Simulation summary

According to HSE06-D3(BJ) on r²SCAN+rVV10 geometries, an antiparallel bilayer of HfSe2 sliding from AbC AcB to AbC BaC stacking (under a vertical pressure of 1 GPa, sites lettered from the bottom, anions in capitals) (remark: not checked against measurements) has a change in the electrostatic potential step (vacuum above minus below) of -122.7 mV and a switchable 2D polarization (half the magnitude of the change in the vertical dipole per area) of 0.543 pC/m.
At the RPBE level, MeOH adsorbed on bare β-Mo2N(001) (molecular adsorbate, areal density 0.69 nm⁻²) (remark: the surface is metastable, as it has a lower form) shows a shortest bond from adsorbate O to surface Mo of 2.36 Å.
At the DD-r²SCAN level, a magnesium-on-silicon substitution neighboring a hydrogen interstitial in α-quartz SiO2 (μ_tot(q = 0) = 1 μB, μ_tot(q = -1) = 0 μB) (remark: such values missed their lab check) shows a vertical emission energy if radiative (electron capture at charge 0) of 5.02 eV, a vertical photoionization energy (electron release from charge -1) of 8.56 eV, a vertical emission energy if radiative (hole capture at charge -1) of 2.02 eV and a vertical photoionization energy (hole release from charge 0) of 5.56 eV.
According to DFT-r2SCAN, a Ga atom (neighbours O at 1.86, 1.87, 1.88 and 1.90 Å; nearest metal Ga at 2.90 Å; 2.06 Å from the defect) at an O vacancy (charge +1; the missing O was bonded to 3 Ga; nearest metals Ga at 1.9 Å, Ga at 2.1 Å, Ga at 2.2 Å, Zn at 2.9 Å and Ga at 3.0 Å) in a-Ga-Zn-O (cation ratio Ga:Zn = 5:1) (remark: not checked against measurements; a learned potential made the glass; it may ionize in a larger cell; this method's Ga and In couplings were 30 to 70% too small in two measured radicals; the isotropic part lacks core polarization; this form is never the stable one in HSE06) has an isotropic ⁶⁹Ga hyperfine coupling of 241 MHz, a principal ⁶⁹Ga hyperfine value (smallest in size) of 232 MHz, a principal ⁶⁹Ga hyperfine value (middle in size) of 235 MHz and a principal ⁶⁹Ga hyperfine value (largest in size) of 258 MHz.
At the LAK on r²SCAN geometries level, an O atom (bonded to 2 In and 2 Zn; 2.71 Å from the defect) at an O vacancy holding one H (charge +1; as H on metal; the missing O was bonded to 1 In, 1 Ga and 2 Zn; nearest metals Zn at 1.9 Å, Zn at 1.9 Å, In at 2.3 Å, Ga at 2.9 Å and Ga at 3.6 Å) in a-InGaZnO (In:Ga:Zn = 1:1:2) (remark: such values missed their lab check; a learned potential made the glass) shows a quadrupole coupling C_Q of ¹⁷O of -1.73 MHz.
At the PBE0-D3(BJ) level, gaseous Hf(OEt)4 shows a Hf-O distance (centre to ligand) of 1.918 Å, an intrinsic atomic orbital charge on the central Hf of 1.56 e and a Bader charge on the central Hf of 2.69 e.
According to ωB97M-V/C-PCM//B3LYP-D4, attack of H2O2 on the oxidized tin nitride surface model Sn(OH)3-NHSn(OH)3 in water that cleaves Sn–N and leaves O–O intact (3 additional explicit water molecules, 1 M etchant, pathway in which the metal first binds the incoming group) (remark: this method missed its lab check; includes the metal's uptake of water; the metal may hold too few waters; forms with a further bridge, which can be much lower, were left out) has a Gibbs energy of the reactant complex relative to the separated reactants (25 °C) of -95.2 kJ/mol, a Gibbs energy of the first transition state relative to the separated reactants (Sn-O forms, Sn-O breaks and H transfer, 25 °C) of 4.9 kJ/mol, a Gibbs energy of the intermediate relative to the separated reactants (with the bond whole and a new group other than water on the metal, 25 °C) of -84.2 kJ/mol, a Gibbs energy of the second transition state relative to the separated reactants (Sn-N breaks, 25 °C) of -30.6 kJ/mol and a Gibbs energy of the product complex relative to the separated reactants (25 °C) of -91.6 kJ/mol.
According to r²SCAN-D4//ωB97X-D3(BJ), the gas-phase abstraction pathway from RuCl4 + H to RuCl3 + HCl (remark: the same calculation in ωB97M-V missed its lab check on activation energies; a ground state's spin is unsure; a far lower saddle may exist) has an activation enthalpy at 298 K (from separated reactants, doublet path) of -145.2 kJ/mol.
According to scalar-relativistic r²SCAN, the Mo + Tl system (two neutral atoms in free space) (lowest-energy spin-unrestricted solution found) (remark: spin-contaminated, so the true ground state's may differ) has a net number of unpaired spins (1.3 Å apart) of 1, a net number of unpaired spins (1.5 Å apart) of 3, a net number of unpaired spins (1.6 Å apart) of 3, a net number of unpaired spins (1.8 Å apart) of 3, a net number of unpaired spins (2.2 Å apart) of 5 and a net number of unpaired spins (2.4 Å apart) of 5.
According to r²SCAN-D4/SMD//B3LYP-D4, the cleavage of the Si-N bond in Si(NH2)3-NH2 (Si3N4 cluster model) by aqueous HF in the presence of HCl (3 additional explicit water molecules, 1 M preassociated etchant, alternative associative pathway, not the lowest path found) (remark: this method missed its lab check; ωB97M-V's Si-N barriers are far below those from measured etch rates) has a Gibbs energy barrier at 25 °C (largest rise from the reactants or any minimum reached first) of 43.9 kJ/mol.
At the DFT-r2SCAN level, an O atom (of a hydroxyl; neighbours In at 2.11 Å (which has 6 O), In at 2.24 Å (5 O); H at 0.976 Å; 0.98 Å from the defect) at interstitial H (charge -1; as a hydroxyl; nearest metals In at 2.6 Å, In at 2.7 Å, Ga at 2.9 Å, Ga at 3.0 Å and Ga at 3.2 Å) in a-In-Ga-O (cation ratio In:Ga = 1:2) (remark: such values missed their lab check; a learned potential made the glass; metals trap two of the electrons, and in HSE06 such forms are almost never as stable as charge +1; includes a lasting rearrangement of the glass; the sign means little, as η is near 1) shows a quadrupole coupling C_Q of ¹⁷O of 6.07 MHz and a field-gradient asymmetry η of 0.88.
According to LC-ωPBE-D3(BJ)/SMD//B3LYP-D4, the aqueous cleavage of the Ga-O bond of [Ga(OH)3-OSi(OH)3]⁻ (a cluster model of a silicate of Ga) by HCl (3 further explicit waters, etchant at 1 mol/L, its parts already together, a path on which the metal first binds the new group) (remark: this method missed its lab check; the metal has fewer neighbors than in many solids, so may react far more easily than its film; the metal may hold too few waters; ωB97M-V's barriers on metals are below measured ones; forms with a further bridge, which can be much lower, were left out) has a Gibbs energy barrier at 25 °C (largest rise from the reactants or any minimum reached first) of 45.4 kJ/mol and a log10 of the Eyring rate per bond in s⁻¹ (25 °C, 1 mol/L of preassociated etchant) of 4.8.
According to ωB97M(2) with measured sublimation enthalpies and rev-vdW-DF2's formation energy of the solid, the reaction TaCp(CO)4(g) + 3 AlH3(N(CH3)3)(g) → Al3Ta(s) + CpH(g) + 3 N(CH3)3(g) + 4 CO(g) + 4 H2(g) (remark: the same calculation in ωB97M-V missed its lab check) has a reaction enthalpy at 298 K of 2.26 eV.
According to a collision-limit estimate on ωB97M(2)//PBE0-D3(BJ), the gas-phase reaction Co(CF3)(CO)4 → Co(CO)4 + CF3 (remark: not checked against measurements; far from the other functionals) has a log10 of an upper bound on the high-pressure rate constant in s⁻¹ (200 °C) of -7.9, a log10 of an upper bound on the high-pressure rate constant in s⁻¹ (300 °C) of -3.0 and a log10 of an upper bound on the high-pressure rate constant in s⁻¹ (400 °C) of 0.4.
At the DFT-r2SCAN level, an O atom (bonded to 3 In; 2.67 Å from the defect) at interstitial H (charge -1; as H on metal; nearest metals In at 1.8 Å, In at 2.0 Å, Ga at 3.2 Å, In at 3.3 Å and Zn at 3.5 Å) in amorphous In-Ga-Zn oxide (In:Ga:Zn = 10:1:1) (remark: not checked against measurements; a learned potential made the glass; usually not the lowest form at this charge; without the cell's charged background, about 0.2 eV higher per unit of positive charge; with the core hole its sign may differ) shows an initial-state O 1s binding-energy shift (relative to its element's mean in the defect-free film) of 0.00 eV and an initial-state O 1s binding-energy shift (relative to the same atom without the defect) of -0.03 eV.
At the scalar-relativistic PBE0 level, the Cr + Ge system (two neutral atoms in free space) (collision treated classically, repulsive wall only, lowest state found, as a function of relative translational energy) (remark: not checked against measurements) shows a momentum-transfer cross section (at 100 eV) of 3.68 Å², a momentum-transfer cross section (at 300 eV) of 2.24 Å², a momentum-transfer cross section (at 1000 eV) of 1.13 Å² and a momentum-transfer cross section (at 3000 eV) of 0.580 Å².
According to PBEsol on r²SCAN+rVV10 geometries, the perovskite modification of SrTiO3 (biaxially strained (001) film, ε = -3%, space group I4cm, pseudo-cubic frame with a ≤ b) (remark: this method missed its lab check) has an optical permittivity along a of 6.17, an optical permittivity along b of 6.17 and an optical permittivity along c of 5.51.
According to PBEsol on r²SCAN geometries, an extra V atom in amorphous TiN (relaxed from the largest voids, mean over sites) (remark: not checked against measurements; a learned potential made the glass) has a solution energy (against bulk V) of -0.64 eV.
According to optB88-vdW//rev-vdW-DF2, Ta(CH3O)(NH)* dissociation to Ta(CH3O)N* + H* over ε-TaN(10-11) with N termination (remark: the same calculation in rev-vdW-DF2 missed its lab check) has an activation barrier from the adsorbed reactant of 0.82 eV.
According to ωB97M-V//ωB97X-D3(BJ), the gas-phase reaction HfI4 + SiF(OH)(OSiH3)2 → Hf(OSiF(OSiH3)2)I3 + HI (second reactant: a molecular model of a silanol beside a fluoride; surface modeled: silica) (remark: another of the model's groups binds in the highest saddle, which may lie too low) has a Eckart tunneling factor at the highest transition state (100 °C) of 1, a Eckart tunneling factor at the highest transition state (200 °C) of 1, a Eckart tunneling factor at the highest transition state (300 °C) of 1 and a Eckart tunneling factor at the highest transition state (400 °C) of 1.
At the r²SCAN+rVV10 level, layered hexagonal (held flat) AlN with Ca on 25% of the cation sites and Si on 25% of the cation sites (stress-free, one quasi-random Al24Ca12Si12N48 cell) shows an effective coordination number of N of 3.2 and a mean bond length of N of 1.878 Å.
At the DD-PBE0 on HSE06 geometries level, an oxygen-on-carbon substitution in β-SiC (3C polytype, charge +1, spin 1/2, about Td symmetry, nucleus: C with 4 Si at 1.89 Å, 5.53 Å from the atom with the most spin, mean of 8 alike) (remark: the cell is far too small for this state) shows an isotropic ¹³C hyperfine coupling a of 13.5 MHz, an axial ¹³C hyperfine coupling b (A∥ = a + 2b) of 0.01 MHz and a net spin on the atom (in its Voronoi cell) of 0.002 electrons.
At the rev-vdW-DF2 level, CoCp(CO)2 adsorbed on Mo(110), with half a layer of O in threefold hollows (2×1) (coverage 0.89 per nm², intact) (remark: not checked against measurements) shows an adsorption energy (negative if bound) of -1.61 eV.
At the transition-state theory on rev-vdW-DF2//r²SCAN+rVV10 level, the reaction O-H* + AlMe2(OiPr) → O-AlMe2* + iPrOH (AlMe2(OiPr) = isopropoxodimethylaluminium) at a full inhibitor layer of acetic acid (bound by AcOH + OH* → C2H3O2* + H2O; 5.4 per nm²) on non-crystalline Al2O3 with 7.2 surface OH groups per square nanometer (supercell area 1.11 nm², p_gas = 10 Pa) (remark: not checked against measurements; one patch of a glass that a learned potential made; the reference layer relaxed to a lower form; the slab has a lower form; with estimated vibrations) shows a log10 of the net rate per site in s⁻¹, ignoring competing reactions (150 °C) of -22.4, a log10 of the net rate per site in s⁻¹, ignoring competing reactions (250 °C) of -19.2 and a log10 of the net rate per site in s⁻¹, ignoring competing reactions (350 °C) of -17.0.
At the r²SCAN on HSE06 geometries level, a carbon-on-nitrogen substitution neighboring an oxygen interstitial in beta-Si3N4 (P63/m) (charge +2, spin 1/2, on the N site with 3 Si at a mean 1.73 Å, about C1 symmetry, nucleus: Si with 3 N at 1.67 to 1.70 Å and 1 O at 1.78 Å, 2.62 Å from the atom with the most spin) (remark: the isotropic part lacks core polarization) shows an isotropic ²⁹Si hyperfine coupling a of -33.9 MHz and an axial ²⁹Si hyperfine coupling b (A∥ = a + 2b) of -2.76 MHz.
At the r²SCAN on HSE06 geometries level, interstitial W in monoclinic HfO2 (P21/c) (charge +3, spin 1/2, about C1 symmetry, nucleus: Hf with 7 O at 2.07 to 2.21 Å, 2.85 Å from the atom with the most spin) shows a net spin on the atom (in its Voronoi cell) of 0.086 electrons.
At the r²SCAN+rVV10 level, Ag_5 cluster on the bare buckled-dimer Si(100) surface in its p(2×2) cell (most stable cluster geometry obtained, surface reaction not included) (remark: this method missed its lab check; may include a change of the surface itself) shows a binding energy per atom against isolated adatoms (positive if bound) of 0.18 eV and an energy to detach one atom as an isolated adatom of 0.43 eV.
According to rev-vdW-DF2, hydrogen in-diffusion at W(110) (H areal density 1.8 nm⁻², from the energetically preferred site in the top 2.15 Å to that 2.15–4.3 Å below the surface) has an overall barrier (without zero-point energy) of 0.37 eV, a zero-point correction to the barrier of -0.03 eV and a rate prefactor (300 °C) of 1.1e+13 s⁻¹.
According to DFT-r2SCAN, an O atom (bonded to 3 In; 3.93 Å from the defect) at interstitial H (charge -1; as a hydroxyl; nearest metals In at 2.3 Å, Zn at 2.5 Å, In at 2.6 Å, Zn at 2.8 Å and In at 2.9 Å) in amorphous In-Ga-Zn oxide (In:Ga:Zn = 4:2:3) (remark: such values missed their lab check; a learned potential made the glass; metals trap two of the electrons, and in HSE06 such forms are almost never as stable as charge +1; includes a lasting rearrangement of the glass) has a quadrupole coupling C_Q of ¹⁷O of 3.68 MHz and a field-gradient asymmetry η of 0.46.
According to DFT-PBEsol, the N adatom on the (111) surface of cubic Cu (Fm-3m) (stepped (557) surface, no reconstruction, close-packed A steps separated by 12.4 Å terraces, N adsorbed every 7.6 Å along the step in a threefold hcp site formed by 2 edge and 1 terrace Cu atoms) has a height above the unrelaxed step edge of 0.93 Å, an offset from the unrelaxed step edge towards the lower terrace of -0.69 Å and a shortest N-Cu distance of 1.80 Å.
At the harmonic transition-state theory on optB88-vdW//rev-vdW-DF2 level, the dissociation of Si2Cl6* into SiCl2SiCl3* and Cl* on the Si-terminated TiSi(210) surface (lattice parameters b < c < a) (remark: the same calculation in rev-vdW-DF2 missed its lab check on barriers; DFT didn't follow the whole path; the saddle is mainly another motion than the bond's breaking) shows a log10 of the forward rate constant in s⁻¹ (200 °C) of 11.4, a log10 of the forward rate constant in s⁻¹ (300 °C) of 11.5, a log10 of the forward rate constant in s⁻¹ (400 °C) of 11.6, a log10 of the backward rate constant in s⁻¹ (300 °C, per site at unit coverages) of -4.5 and a log10 of the reaction probability per collision from the gas (300 °C) of 0.0.
According to DFT-r2SCAN, an O atom (neighbours Ga at 1.83 Å (which has 4 O), In at 2.18 Å (5 O), In at 2.21 Å (5 O); 2.43 Å from the defect) at interstitial H (charge -1; as H on metal; nearest metals Ga at 1.6 Å, In at 2.5 Å, In at 2.7 Å, Ga at 3.2 Å and Ga at 3.3 Å) in a-InGaZnO (In:Ga:Zn = 3:2:1) (remark: not checked against measurements; a learned potential made the glass; usually not the lowest form at this charge; includes a lasting rearrangement of the glass; without the cell's charged background, about 0.2 eV higher per unit of positive charge; with the core hole its sign may differ) has an initial-state O 1s binding-energy shift (relative to its element's mean in the defect-free film) of 0.00 eV and an initial-state O 1s binding-energy shift (relative to the same atom without the defect) of -0.76 eV.